Computed values

gallium aluminum antimonide GaAl2Sb3 (P3m1, No. 156) by PBE → theoretical minimum direct band gap 0.600 eV